With r²SCAN, we obtain for Mg6Pt (space group Cmcm) a colour CIELAB (L*) of 92, a colour CIELAB (a*) of -1, a colour CIELAB (b*) of 2 and a colour CIELAB (C*) of 2.
Calculations on PbSnSe2 (space group P4/mmm) with r2SCAN+rVV10 yield a colour CIELAB (L*) of 80, a colour CIELAB (a*) of -1, a colour CIELAB (b*) of -5 and a colour CIELAB (C*) of 5.
With r²SCAN, we obtain for NaRh(CO3)2 (space group R-3) a formation energy of -1.47 eV/atom.
Calculations on K2CoF5 (space group Pmmm) with r2SCAN+U yield a mean Bader basin volume (K) of 19.5 Å³, a mean Bader basin volume (Co) of 7.0 Å³ and a mean Bader basin volume (F) of 15.4 Å³.